Computed values

Crystal & Symmetry & System & Functional & Remark & Substitution energy [eV] \\
\hline
ordered W₀.₅Mo₀.₅Te₂ & P6̄m2, #187 & Ta-on-Mo substitution, site fraction 1/4 & LDA & doubtful: it includes the strain energy of another functional's geometry & -0.05 \\